Simulation summary

[r2SCAN] CoNiPt2 in P4/mmm, #123: largest atomic moment = 2.19 μB, magnetisation = 0.82 T, size of the spin polarisation at Fermi level = 68 %, lead of parallel spins over the best other order = 34.4 meV per magnetic atom